KYCdTe3 in Cmcm was studied in r²SCAN+rVV10, where its Vzz at the K nucleus equals 0.26 ×10²¹ V/m², its asymmetry parameter η of the K EFG tensor equals 0.79, its magnitude of CQ(K) equals 0.378 MHz, its max. NQR freq. (K) equals 0.208 MHz, its Vzz at the Y nucleus equals 4.40 ×10²¹ V/m² and its asymmetry parameter η of the Y EFG tensor equals 0.11.
Within DFT-r2SCAN, Cu8Al2Ge in C2/m is found to have a Vzz at the Al nucleus of -0.29 ×10²¹ V/m², an asymmetry parameter η of the Al EFG tensor of 0.95, a magnitude of CQ(Al) of 1.04 MHz, a max. NQR freq. (Al) of 0.279 MHz, a Vzz at the Ge nucleus of 1.55 ×10²¹ V/m² and an asymmetry parameter η of the Ge EFG tensor of 0.50.
Within r²SCAN+rVV10, C4H4N8O2 in P21/c is found to have a Vzz at the O nucleus of -12.0 ×10²¹ V/m², an asymmetry parameter η of the O EFG tensor of 0.76, a magnitude of CQ(O) of 7.40 MHz and a max. NQR freq. (O) of 2.04 MHz.
Within DFT-r2SCAN, Nb14WIn in P4/mmm is found to have a Vzz at the In nucleus of -0.66 ×10²¹ V/m², an asymmetry parameter η of the In EFG tensor of 0.00, a magnitude of CQ(In) of 12.4 MHz and a max. NQR freq. (In) of 2.07 MHz.